First-principles data

Calculations on Cs2PbGeSb2 (space group #8) with BEEF-vdW (remark: doubtful: it includes the strain energy of another functional's geometry) yield an energy of mixing from CsGeSb and CsPbSb in the P63mc structure of 14.21 meV/atom.